First-principles data

tetragonal HfSe [#109]; DFT-r2SCAN; atomic volume: 19 A^3/atom
hexagonal TaRuCo [#194], (10-10) surface plane, film thickness 7.3 Å; DFT-r2SCAN; E_surf: 2.6 J/m2